DFT results

Formula & Space group & Theory & Result \\
\hline
Zn$_2$BaRb$_3$F$_9$ & P$\bar{3}$m1 & DFT-r2SCAN & nearest neighbours (Zn–F) 2.00 Å; nearest neighbours (Ba–F) 2.53 Å; nearest neighbours (Rb–F) 2.83 Å \\
Sn$_4$AuK$_3$ & Pmmn & DFT-r2SCAN & bulk over shear modulus 2.04; longitudinal sound speed 2.50 km/s; transverse sound speed 1.36 km/s; mean sound speed 1.52 km/s; Debye temperature 137 K; minimum lattice thermal conductivity 0.27 W/(m K) \\
RuMo & C2/m & DFT-r2SCAN & mean Bader basin volume (Mo) 13.8 Å³; mean Bader basin volume (Ru) 15.3 Å³ \\
Ga$_3$Pt$_4$Sr$_2$Ge & P$\bar{4}$m2 & DFT-r2SCAN & electrons per atom (filled shells, Ge 4s) 1.5; band centre from the Fermi level (filled shells, Ge 4s) -8.82 eV; electrons per atom (filled shells, Ge 4p) 2.9; band centre from the Fermi level (filled shells, Ge 4p) -3.45 eV \\
Sr2Ir3Sb4 & Fmmm & DFT-r2SCAN & permittivity at 633 nm (ε1) 12; permittivity at 633 nm (ε2) 19 \\
Ag$_2$BaSe$_2$ & P$\bar{3}$m1 & r2SCAN+rVV10 & electron effective mass 0.16 m_e \\
OsAlBa$_2$O$_6$ & Fm$\bar{3}$m & DFT-r2SCAN & nearest neighbours (Al–O) 1.96 Å; nearest neighbours (Os–O) 1.99 Å; nearest neighbours (Ba–O) 2.80 Å \\
Co$_{11}$TiY & Imm2 & DFT-r2SCAN & plasma frequency 3.04 eV; rms Fermi velocity 2.50 ×10⁵ m/s; resistivity times mean free path 16.5 ×10⁻¹⁶ Ω m²; lowest plasma frequency 2.95 eV; highest plasma frequency 3.11 eV; resistivity times mean free path along best axis 15.4 ×10⁻¹⁶ Ω m² \\
Ga$_3$InZn & I4mm & DFT-r2SCAN & volume 19.4 Å³/atom \\
chalcopyrite copper thiogallate & I$\bar{4}$2d & DFT-r2SCAN & mean Bader basin volume (Cu) 13.8 Å³; mean Bader basin volume (Ga) 12.5 Å³; mean Bader basin volume (S) 24.1 Å³ \\
C$_{32}$H$_{26}$N$_2$O$_2$S$_4$ & P$\bar{1}$ & DFT-HSE06 & calculated band gap 1.32 eV \\
SrAg3Au & Cmcm & DFT-r2SCAN & unscreened plasma energy of free electrons 4.91 eV; least unscreened plasma energy over polarisations 4.63 eV; lowest plasmon 7.66 eV; plasmonic quality −ε1/ε2 at 633 nm 0.73; sunlight absorbed by an opaque piece 30 %; daylight through a 10 nm film 41 % \\
InMgLa$_2$N & P4/mmm & DFT-r2SCAN & quadrupole coupling size (Mg) 12.0 MHz; highest NQR line (Mg) 3.60 MHz; field gradient Vzz (In) -3.01 ×10²¹ V/m²; field gradient's asymmetry (In) 0.00; quadrupole coupling size (In) 56.2 MHz; highest NQR line (In) 9.37 MHz \\
AlCo$_5$Sc$_6$ & Immm & DFT-r2SCAN & formation energy -0.32 eV/atom \\
C$_{17}$H$_{16}$BrClN$_2$Pt & P$\bar{1}$ & r2SCAN+rVV10 & electrons per atom (filled shells, C 2p) 2.8; band centre from the valence band top (filled shells, C 2p) -5.16 eV; electrons per atom (filled shells, Br 4p) 5.0; band centre from the valence band top (filled shells, Br 4p) -2.80 eV; electrons per atom (filled shells, Cl 3p) 5.6; band centre from the valence band top (filled shells, Cl 3p) -1.77 eV \\
Mg2MnCo5B2 & Pbam & DFT-r2SCAN & volume 10.8 Å³/atom \\
Ga$_2$Au$_4$La$_3$ & C2/m & DFT-r2SCAN & field gradient Vzz (Ga) 10.2 ×10²¹ V/m²; field gradient's asymmetry (Ga) 0.13; quadrupole coupling size (Ga) 42.3 MHz; highest NQR line (Ga) 21.2 MHz \\
CrK$_2$I$_4$ & I4/mmm & r2SCAN+U+rVV10 & width of hyperbolic range 0.82 eV; mean interband ε2 from 800 to 2500 nm 1.0 \\
BaZnSb2 & Pnma & r2SCAN+rVV10 & sunlight absorbed by an opaque piece 57 %; daylight through a 10 nm film 37 %; width of hyperbolic range 0.00 eV; mean interband ε2 from 800 to 2500 nm 15 \\
RbKZn2AsP & P3m1 & r2SCAN+rVV10 & mean Bader basin volume (Rb) 27.9 Å³; mean Bader basin volume (K) 21.3 Å³; mean Bader basin volume (Zn) 19.0 Å³; mean Bader basin volume (As) 34.1 Å³; mean Bader basin volume (P) 32.9 Å³ \\
Zn$_3$Pt$_2$NiY$_3$ & P$\bar{6}$2m & DFT-r2SCAN & electrons per atom (filled shells, Zn 3d) 10; band centre from the Fermi level (filled shells, Zn 3d) -7.25 eV \\
Ga$_2$Cu$_2$PdNiZr$_2$ & P$\bar{4}$m2 & DFT-r2SCAN & elastic constant (C11) 209 GPa; elastic constant (C12) 111 GPa; elastic constant (C13) 141 GPa; elastic constant (C33) 175 GPa; elastic constant (C44) 50.6 GPa; elastic constant (C66) 22.3 GPa \\
VCr2Pd9 & P4/mmm & DFT-r2SCAN & magnetic moment 0.11 μB/atom \\
Sn$_3$GaIn$_2$ & Cmmm & DFT-r2SCAN & states at Fermi level with spin-orbit coupling 0.48 per eV per atom \\
Am$_3$ScO$_6$ & R$\bar{3}$ & DFT-r2SCAN & magnetic moment 1.80 μB/atom \\
Al$_2$Fe$_9$Ta & P4/mmm & DFT-r2SCAN & magnetic moment 1.63 μB/atom \\
Ba3Ga2SnSi & Imm2 & DFT-r2SCAN & states at the Fermi level per eV per atom of its element (Ba 5d) 0.46; states at the Fermi level per eV per atom of its element (Ga 4s) 0.034; states at the Fermi level per eV per atom of its element (Ga 4p) 0.21; states at the Fermi level per eV per atom of its element (Sn 5s) 0.005; states at the Fermi level per eV per atom of its element (Sn 5p) 0.14; states at the Fermi level per eV per atom of its element (Si 3p) 0.15 \\
NbIr3In2 & P4/mmm & DFT-r2SCAN & volume 16.5 Å³/atom \\
VAg$_3$Te$_4$ & Pmn2$_1$ & r2SCAN+rVV10 & hole mass (along b) 0.35 m_e; hole mass (along a) 0.39 m_e; hole mass (along c) 0.89 m_e \\
Sc4CuAg2Al & R-3m & DFT-r2SCAN & formation energy -0.31 eV/atom \\
HfInAgTe$_3$ & Cmcm & DFT-r2SCAN & r2SCAN gap without the coupling 0.18 eV \\
Hf2MnRu & P4/mmm & DFT-r2SCAN & permittivity at 633 nm (ε1) 2.6; permittivity at 633 nm (ε2) 16 \\